Computed values

1. Y3AsS2 (space group Immm), wavelength: 633, thickness: 200: PBEsol plasma energy (minimum over polarisation directions) 5.29 eV, middle principal plasma frequency normalised by the highest 0.95, spectral width of the transparent region above the lowest plasmon frequency 0.00 eV, 633 nm reflectivity 15 %, quasi-static Q_LSPR (−ε1/ε2) at 633 nm 0.00, CIE L* 46
2. tetragonal H2PdRb (space group P4/mmm, No. 123): r²SCAN+rVV10 plasma energy (minimum over polarisation directions) 1.39 eV, solar absorptivity of a planar surface 46 %, quasi-static Q_LSPR (−ε1/ε2) at 1064 nm 8.27, 1064 nm reflectivity 68 %, daylight transmittance at a film thickness of 10 nm 78 %, polarization-dependent reflectance difference (1064 nm) 83 points
3. tetragonal BiGeTe (space group P4/nmm, No. 129), wavelength: 250, thickness: 10: r2SCAN plasma energy (minimum over polarisation directions) 4.28 eV, middle principal plasma frequency normalised by the highest 1, 250 nm reflectivity 51 %, quasi-static Q_LSPR (−ε1/ε2) at 250 nm 0.61, CIE L* 88, CIE a* 1
4. CaNiAs (space group P-6m2): r2SCAN plasma energy (minimum over polarisation directions) 2.24 eV, solar absorptivity of a planar surface 49 %, quasi-static Q_LSPR (−ε1/ε2) at 633 nm 0.28, 633 nm reflectivity 54 %, daylight transmittance at a film thickness of 10 nm 51 %, polarization-dependent reflectance difference (633 nm) 28 points
5. trigonal C6CaLi2P (space group P3m1, No. 156): r²SCAN+rVV10 plasma energy (minimum over polarisation directions) 0.42 eV, solar absorptivity of a planar surface 60 %, quasi-static Q_LSPR (−ε1/ε2) at 633 nm 0.00, 633 nm reflectivity 16 %
6. tetragonal BiCd6Sr (space group P4/mmm, No. 123), wavelength: 633, thickness: 10: PBE plasma energy (minimum over polarisation directions) 5.49 eV, 633 nm reflectivity 82 %, quasi-static Q_LSPR (−ε1/ε2) at 633 nm 1.70, CIE L* 92, CIE a* 0.00, CIE b* 2
7. rhombohedral Cu2NaS2 (space group R-3m, No. 166): r²SCAN+rVV10 plasma energy (minimum over polarisation directions) 0.53 eV, solar absorptivity of a planar surface 58 %, quasi-static Q_LSPR (−ε1/ε2) at 633 nm 0.00, 633 nm reflectivity 20 %
8. hexagonal CSbZr2 (space group P63/mmc, No. 194), wavelength: 450, thickness: 10: PBEsol plasma energy (minimum over polarisation directions) 4.15 eV, 450 nm reflectivity 48 %, quasi-static Q_LSPR (−ε1/ε2) at 450 nm 0.02, CIE L* 76, CIE a* 0.00, CIE b* 2
9. Lu3Br8 (space group P-3m1), wavelength: 633, thickness: 10: r²SCAN+rVV10 plasma energy (minimum over polarisation directions) 0.09 eV, spectral width of the transparent region above the lowest plasmon frequency 0.34 eV, 633 nm reflectivity 7 %, quasi-static Q_LSPR (−ε1/ε2) at 633 nm 0.00, CIE L* 35, CIE a* -2
10. trigonal Ca2In3Mg (space group P3m1, No. 156), wavelength: 300, thickness: 10: PBEsol plasma energy (minimum over polarisation directions) 3.25 eV, 300 nm reflectivity 61 %, quasi-static Q_LSPR (−ε1/ε2) at 300 nm 1.02, CIE L* 82, CIE a* 1, CIE b* 1
11. tetragonal As2Be2Na (space group I4/mmm, No. 139): r²SCAN+rVV10 plasma energy (minimum over polarisation directions) 0.52 eV, solar absorptivity of a planar surface 41 %, quasi-static Q_LSPR (−ε1/ε2) at 633 nm 0.08, 633 nm reflectivity 69 %, daylight transmittance at a film thickness of 10 nm 84 %, polarization-dependent reflectance difference (633 nm) 61 points
12. orthorhombic GePt4 (space group Cmmm, No. 65), wavelength: 800, thickness: 10: PBEsol plasma energy (minimum over polarisation directions) 6.13 eV, middle principal plasma frequency normalised by the highest 0.95, 800 nm reflectivity 67 %, quasi-static Q_LSPR (−ε1/ε2) at 800 nm 0.53, CIE L* 79, CIE a* 4